First-principles data

| crystal | space group | system | theory | remark | result |
|---|---|---|---|---|---|
| Al5N3As2 | C2 | - | r²SCAN | - | transverse speed of sound in a polycrystal 4.506 km/s; elastic Debye temperature 614.6 K |
| Sn$_{2}$NiCu$_{3}$Au$_{2}$ | Amm2, no. 38 | - | r²SCAN | - | elastic Debye temperature 192.2 K |
| Hf2CoMg | F-43m | - | BEEF-vdW | - | largest spin moment on one atom 0.731 μB |
| Ag$_{4}$TeSe$_{5}$ | I4/m, no. 87 | - | BEEF-vdW | - | density of states within about 0.2 eV of the Fermi level 0.569 states/eV per atom |
| Zr3AlTe | Cmcm | - | GGA-PBEsol | - | volume 24 Å³/atom |
| Sn$_{2}$Cd$_{3}$RhLa$_{3}$ | P-62m, no. 189 | - | GGA-PBEsol | - | volume 25 Å³/atom |
| LiMnIrO6 | P312 | - | HSE | doubtful | theoretical band gap 0.0 eV |
| Ag$_{2}$Tl$_{2}$SeS | Ima2, no. 46 | - | HSE | doubtful: it includes the strain energy of another functional's geometry | energy relative to the P4mm order -0.542 meV/atom |
| Sr2ZrTiO6 | P4/mmm | - | TASK | doubtful | mean electron mass 0.77 m_e |
| Ga$_{3}$ZnTi$_{2}$ | Cmmm, no. 65 | -0.5% uniaxial strain along [100] | MACE-MPA-0 (machine-learned potential) | - | volume 15 Å³/atom |
| CdCuAgSiSe$_{4}$ | I-4, no. 82 | - | GGA-PBEsol | - | bulk modulus 64 GPa |
| ZnAgSc$_{2}$ | Pmma, no. 51 | - | GGA-PBEsol | - | energy of formation -0.3 eV/atom |
| Zn$_{2}$Be$_{2}$MgS$_{5}$ | R3m, no. 160 | -1% biaxial strain in the (10-10) plane | mBJ | - | theoretical smallest direct gap 4.218 eV |
| RnF$_{3}$ | P2$_{1}$/c, no. 14 | - | r2SCAN-L | - | theoretical band gap 3.3 eV |
| Os3Pd4 | C2/m | - | HSE | - | volume 14 Å³/atom |
| SnBa | P6$_{3}$/mmc, no. 194 | - | DFT-LDA | - | theoretical band gap 0.0 eV |